Calculated properties

an O vacancy near the interface of SiO2 on relaxed Si0.25Ge0.75(001), 0.1 Å into the Si0.25Ge0.75 from interface 1, total charge 0, reaction: Si-Si + HF → Si-F + H-Si by r2SCAN+rVV10 (remark: one path at one site in one model; an end point may not be fully relaxed; not checked against measurements) -> TS energy referenced to the separated reactants, neutral site and gas-phase HF 1.39 eV
amorphous SiO₂ with a surface OH density of 4.1 nm⁻², band of the umbrella of CH3 bonded to C (mixed with the wag of CH2 bonded to C and N; one mode per cell) at the reacting site after the step O-H* + (O)2Hf(NEtMe)2* → (O)3Hf(NEtMe)* + HNEtMe (earlier: Hf(NEtMe)4 binds at O-H and loses NEtMe as HNEtMe, then the grafted group loses NEtMe as HNEtMe to another O-H), supercell cross-section 1.5 nm² by rev-vdW-DF2 (remark: such values missed their lab check in r2SCAN+rVV10; one small patch, and a learned potential made the glass; the product may have lower forms) -> ω_harm 1353 1/cm
cobalt disilicide (CoSi₂) (Fm3̄m), brittle cleavage along a (111) sheet of P solutes occupying Si lattice sites, fluorite-type structure, 2.05 P per nm² (1 per 4 primitive surface cells), charge-neutral cell, cleaved between atomic planes 1.53 Å apart, Si-terminated on both sides by r2SCAN (remark: not checked against measurements) -> relaxed ΔW_sep per P atom (bulk-to-surface E_seg, negative if embrittling) -0.84 eV, relative change in relaxed work of separation with respect to the pure crystal -8.2 %, Griffith work of fracture after relaxation (both fracture surfaces together) 3.08 J m⁻²
H stripping from AlH₃(N(CH₃)₃)* to AlH₂(N(CH₃)₃)* + H* on Ru(0001) precovered with 11.8 F per nm², cell cross-section 1.02 nm^2 by RPBE//rev-vdW-DF2 (remark: the saddle has no imaginary mode on a rigid slab; the saddle is mainly another motion than the bond's breaking; the clean surface's value is doubtful) -> transition-state destabilisation relative to the clean surface, both energies referenced to the gas (positive = less stable) -0.17 eV
dissociation of adsorbed CH₃NH into adsorbed CH₃ and NH on the (101) surface of θ-CuAl₂, Al/Cu-terminated by harmonic transition-state theory on r2SCAN+rVV10//rev-vdW-DF2 (remark: the same calculation in rev-vdW-DF2 missed its lab check on barriers) -> log10 k_fwd (s⁻¹) at 200 °C -8.6, log10 k_fwd (s⁻¹) at 300 °C -4.6, log10 k_fwd (s⁻¹) at 400 °C -1.8, log10 k_b (s⁻¹ per site, unit coverages) at 300 °C -9.4
the aqueous oxidation of the Ge-H bond of Ge(GeH3)(SiH3)2-H (a cluster model of SiGe) by H2O2, 3 further explicit waters, etchant at 1 mol/L, one-step oxidation by LC-ωPBE-D3(BJ)/SMD//B3LYP-D4 (remark: this method missed its lab check) -> relative Gibbs energy of the pre-reactive complex (25 °C, separated reactants as zero) 26.6 kJ/mol, G_TS − G_reactants (separated reactants) for forming Ge-O and H-O, breaking Ge-H and O-O and transferring H, at 25 °C 181.6 kJ/mol, free energy of the product complex with respect to the isolated reactants at 25 °C -328.0 kJ/mol
V_In with 2 added H near the a-HfO₂/a-In₂O₃ interface, 3.0 Å deep in a-In₂O₃, measured from interface 1 by r2SCAN (remark: one site in one model; includes a wider rearrangement of the stack; not checked against measurements) -> DFT reaction energy of passivation against H₂ molecules, E_F at mid-gap in amorphous In₂O₃ (negative values exothermic) -4.66 eV
monoclinic hafnium oxide (P2₁/c), defect pair of an O vacancy defect and Zr substituting for Hf (Vac(O)–Zr(Hf)), charge -2, on the O site with 4 Hf at 2.14 to 2.25 Å, atom: O with 2 Hf at 1.99 to 2.08 Å and 1 Zr at 2.14 Å, 2.1 Å from the defect by r2SCAN (remark: the ground state's spin is unsure; the vacancy's electrons may be shared out unevenly) -> net Bader charge on O in the ground state -1.29 e, change in O Bader charge relative to the perfect crystal 0.00 e
O vacancy in the interfacial region between an amorphous Al₂O₃ film and the SnO(001) substrate, 2.6 Å inside amorphous Al₂O₃ from interface 2, site coordinated by 3 Al, Fermi level at the valence band maximum of SnO, relative to O₂ molecules by HISS (remark: one site in one model; not checked against measurements) -> ΔH_f (q = +1) 6.48 eV, ΔH_f (q = 0) 6.42 eV
purple plague (AuAl₂) (Fm3̄m), Nb substituting for Au (Nb(Au)) by PBEsol on r2SCAN geometries (remark: not checked against measurements) -> Nb impurity formation energy, referenced to bulk Nb and bulk Au 3.94 eV
substitutional bismuth on an tantalum site in a-Ta₄N, sample mean, one value per site by RPBE on r2SCAN geometries (remark: not checked against measurements; a learned potential made the glass; other atoms move most in some hops; only 2 sites gave a value; sites were chosen for an easy hop of the host's atom) -> jump barrier into an adjacent tantalum vacancy 1.10 eV
F_N substitutional defect near the Al₂O₃/GaN(0001) interface, at a depth of 0.4 Å in GaN, measured from interface 1 between its Ga face (0001) and Al₂O₃ by TASK (remark: one site in one model; includes a wider rearrangement of the stack; the same calculation in HSE06 missed its lab check) -> +2/0 trap level above the GaN valence band edge 1.88 eV, 0/-2 trap level above the GaN valence band edge 2.95 eV
otherwise adsorbate-free GaN(101̄0) surface, reaction NH3(g) + CH3* → NH2* + CH4(g) (exchange with a surface group; the molecule's H atom bonds to the surface group's C atom, and the rest of the molecule stays on the surface) at a surface Sc atom next to N, with an H-terminated N neighbour, 1.32 nm² supercell by transition-state theory on ωB97M-V//r2SCAN+rVV10 (remark: not checked against measurements) -> log10 of the surface reaction rate constant in s⁻¹, starting from the adsorbed state, at 700 °C 9.7, log10 of the surface reaction rate constant in s⁻¹, starting from the adsorbed state, at 900 °C 10.2, log10 of the surface reaction rate constant in s⁻¹, starting from the adsorbed state, at 1100 °C 10.6
Rh(acac)(CO)₂* = Rh(CO)₂* + acac* on Rh(211) (Al precoverage 5.6 nm⁻²), 1.78 nm² cell, acac: acetylacetonate by rev-vdW-DF2 (remark: this method missed its lab check on clean surfaces' barriers; the barrier may be too high, as the path starts above the reactants' lowest state; further bonds break past the saddle) -> transition-state level on the energy profile, with the gas-phase reactant as zero -3.77 eV
Co (P63/mmc), randomly placed interstitial N atoms, 12.0 per 100 lattice sites, begun with parallel moments, atoms at rest, averaged over directions, two spin channels in parallel by r2SCAN + Kubo-Greenwood on PBEsol geometries (remark: not checked against measurements; spin mixing could raise it; functionals differ widely on it; this functional tends to overestimate metals' moments) -> residual (zero-temperature) resistivity 98.6 micro-ohm cm, ρ_res/c (c = defect concentration) 8.2 μΩ cm per % of sites
W substituting for Al at the coincidence interface of NiAl(110) with bcc Ta(110), most stable site, one solute atom per 0.70 nm², matched at 2:3 surface cells, rotated by 0°, Ta strained by 0.1% and 0.1% by r2SCAN (remark: an idealized interface, with no sites tried inside the Ta) -> distance from the W solute to the nearest Ni atom 2.46 Å, distance from the W solute to the nearest Ta atom 2.62 Å, distance from the W solute to the nearest Al atom 2.87 Å, net atomic charge of the W solute (Bader) 0.01 e, W solute Voronoi volume 13.3 Å3
BSG oxide with a 4:15 B-to-Si atomic ratio (simulation cell Si₃₀B₈O₇₂), reaction Si-O + NH3 → Si-NH2 + H-O of one molecule with one Si-O bond, a single typical 1.61 Å bond between the attacked Si (bound to 4 O) and the leaving O (bound to 2 Si, bond angle 148°) by rev-vdW-DF2 on r2SCAN+rVV10 geometries (remark: barely checked against measurements; the glass is a bond-switching model; probably about 0.2 eV too low, to judge by coupled cluster on molecules) -> energy of the activated complex relative to the free gas and the bare glass 1.31 eV, activation energy relative to the molecule's lowest-energy state next to the bond 1.74 eV
alpha-quartz GeO2 (P3121), Y on Ge's site, charge +1, spin 1, about C1 symmetry, nucleus: O with 1 Ge at 1.78 Å, with the most spin by DD-PBE0 on HSE06 geometries (remark: a lower, rearranged state exists; the ground state is unsure) -> isotropic hyperfine parameter a for ¹⁷O -24.7 MHz, ¹⁷O anisotropic HFCC A_aniso (A∥ = A_iso + 2A_aniso) -68.8 MHz, ¹⁷O quadrupole coupling constant -14.7 MHz, net spin within the atom's Voronoi cell 0.975 electrons
rutile tin dioxide (P4₂/mnm), defect pair of Zn substituting for Sn and Zn substituting for Sn (Zn(Sn)–Zn(Sn)), charge -3, spin 1/2, about Cs symmetry, nucleus: Sn with 6 O at 2.05 to 2.07 Å, 4.81 Å from the atom with the most spin, mean of 2 alike by PBEsol on HSE06 geometries (remark: a mean over unlike nuclei or directions; another electronic state than HSE06's; the isotropic part lacks core polarization) -> isotropic ¹¹⁹Sn hyperfine coupling constant A_iso 19.8 MHz, axial component b of the tin-119 hyperfine tensor (A∥ = A_iso + 2b) -0.38 MHz
Ga vacancy near the interface between Al₂O₃ and As-terminated In₀.₅Ga₀.₅As(001), at 5.4 Å into In₀.₅Ga₀.₅As off interface 1, the As-terminated In₀.₅Ga₀.₅As (001) upper face bordering Al₂O₃, with bonds to 4 As by HSE06 (remark: one site in one model; one charge is only metastable; the defect moves or rebonds away from this site; this method missed its lab check; includes rebonding) -> mass-weighted structural difference between the equilibrium geometries in charge states +1 and -3 26.8 amu^½ Å
zinc selenide (ZnSe), Bi substituting for Zn (Bi(Zn)) by DD-RSH-CAM -> nearest-neighbour distance d_NN of Bi (neighbour: Se), charge +2 2.69 Å, off-center distance of the Bi dopant, charge state +2 0.03 Å, nearest-neighbour distance d_NN of Bi (neighbour: Se), charge +1 2.74 Å, off-center distance of the Bi dopant, charge state +1 0.14 Å, nearest-neighbour distance d_NN of Bi (neighbour: Se), charge 0 2.74 Å, off-center distance of the Bi dopant, charge state 0 0.88 Å
amorphous In-Ga oxide (In:Ga = 1:2), Ga atom (bonded to 4 O; 2.68 Å from the defect) at an O vacancy holding one H (charge -1; as H on metal; the missing O was bonded to 2 In and 1 Ga; nearest metals In at 1.6 Å, Ga at 1.8 Å, In at 2.5 Å, Ga at 3.1 Å and Ga at 3.3 Å) by r2SCAN (remark: not checked against measurements; a learned potential made the glass; metals trap two of the electrons, and in HSE06 such forms are almost never as stable as charge +1; without the cell's charged background, about 0.2 eV higher per unit of positive charge; with the core hole its sign may differ) -> initial-state ΔBE(Ga 1s) vs. the Ga mean in the defect-free film 0.17 eV, initial-state contribution to the Ga 1s binding energy shift, referenced to the same atom with no defect present -0.18 eV
the gas-phase dissociation Hf(NMe2)3(O2CH)⁺ → Hf(NMe2)3 + O2CH⁺ (rearranged) by ωB97M-V//ωB97X-D3(BJ) (remark: not checked against measurements) -> ΔE_diss(0 K) 6.53 eV
gaseous SbEt3, name: triethylantimony by G0W0@ωB97X-D3(BJ)//ωB97X-D3(BJ) (remark: not checked against measurements) -> binding energy of occupied level 8, counted from the highest, with levels of like energy grouped 14.4 eV, binding energy of occupied level 9, counted from the highest, with levels of like energy grouped 14.9 eV, binding energy of occupied level 10, counted from the highest, with levels of like energy grouped 15.5 eV, binding energy of occupied level 11, counted from the highest, with levels of like energy grouped 16.4 eV, binding energy of occupied level 12, counted from the highest, with levels of like energy grouped 20.0 eV, binding energy of occupied level 13, counted from the highest, with levels of like energy grouped 20.5 eV
gaseous SiCl2(NH2)2, name: diaminodichlorosilane by binary-encounter-Bethe (BEB) theory on G0W0 levels//ωB97X-D3(BJ) (remark: not checked against measurements) -> total EI cross section (100 eV) 14.5 Å², total EI cross section (200 eV) 11.4 Å², total EI cross section (500 eV) 6.57 Å², total EI cross section (1000 eV) 3.95 Å²
germanium (Ge), defect pair of a Sb substitutional and a P substitutional (Sb(Ge)–P(Ge)), total magnetization (μB): 0 for q = +2, 1 for q = +1 by HSE06 (remark: one charge is never the lowest (negative U); the pair isn't bound at some charges; from an extrapolated curve; such barriers missed their lab check, and real ones can be far lower) -> classical electron trapping barrier from configuration-coordinate potential energy curves, defect charge +2 before capture 0.05 eV, ΔE_b for e⁻ capture (Marcus), initial charge state +2 0.01 eV, nonradiative hole capture barrier in the Marcus approximation, charge state +1 before capture 0.09 eV
polar orthorhombic Pca21 phase of HfO₂ in which lanthanum replaces 6.25% of the cations, filling consecutive cation planes normal to c one at a time, and 1.56% of the oxygen atoms are removed for charge balance, variable-cell relaxation to zero stress, Hf₃₀La₂O₆₃ supercell by LDA (remark: not checked against measurements) -> one third of the trace of the optical dielectric tensor 5.16
beta-Si3N4 (P63/m), B on Si's site next to Ti on Si's site, charge 0, spin 1/2, about Cs symmetry by DD-PBE0 on HSE06 geometries -> total spin population on the B atoms -0.01 electrons, total spin population on the N atoms 1.02 electrons, total spin population on the Si atoms 0.01 electrons, total spin population on the Ti atoms -0.01 electrons
SiMe3(NHSiMe3) adsorbed on Si(110), with one H on each top Si atom, molecular adsorbate, areal density 0.80 nm⁻² by HSE06-D3//r2SCAN+rVV10 (remark: not checked against measurements) -> adsorbate binding energy E_b (more negative = stronger binding) -0.59 eV
amorphous ternary oxide containing indium and zinc in a mole ratio of 1 to 2, O atom (bonded to 2 In and 2 Zn; 3.60 Å from the defect) at interstitial H (charge +1; as a hydroxyl; nearest metals Zn at 2.3 Å, Zn at 2.5 Å, In at 2.7 Å, In at 2.7 Å and In at 2.7 Å) by r2SCAN (remark: such values missed their lab check; a learned potential made the glass) -> ¹⁷O quadrupole coupling C_Q (eQV_zz/h) -3.62 MHz, quadrupole asymmetry parameter η 0.89
zirconium (Zr) (P6₃/mmc), Zr-site W at an ⟨a⟩ edge dislocation of the prismatic slip system, slip vector 1/3⟨11-20⟩, slip plane (11̄00), dislocation line parallel to [0001], linear defect density 1 per 10.2 Å by r2SCAN on PBEsol geometries (remark: this method missed its lab check in other metals) -> dislocation binding energy E_b (E_b > 0 means attraction) 1.06 eV
Ta₄N₅ (I4/m), carbon trapped by the nitrogen vacancy, ground-state N site, CN of C = 5 Ta, including the cost of creating the vacancy, C from diamond, removed N to its elemental standard state by r2SCAN+rVV10 on rescaled r2SCAN geometries (remark: not checked against measurements) -> solution energy E_sol excluding zero-point energy 1.40 eV